DFT results

Calculations on an O vacancy in a stack of monoclinic HfO2(010) between TiN(001) electrodes with 3.7 more O per nm² (9.6 Å from the electrode's outer plane at interface 2, in the monoclinic HfO2, at a site bonded to 4 Hf, 9.4×10¹³ per cm²) with LAK (remark: one site in one model; includes a wider rearrangement of the stack; not checked against measurements) yield a formation energy at the metal gate Fermi level, chemical potential from O2 molecules of 6.68 eV, an energy of O uptake by the electrode from this site onto an interior N site, the N relocating towards or into the interface (negative when downhill) of 7.95 eV, a reaction energy for O scavenging from this site by an existing N vacancy in the electrode (negative = exothermic) of 2.49 eV and an energy change on moving this site's O atom to the closer interface (negative if energetically favorable) of 4.40 eV.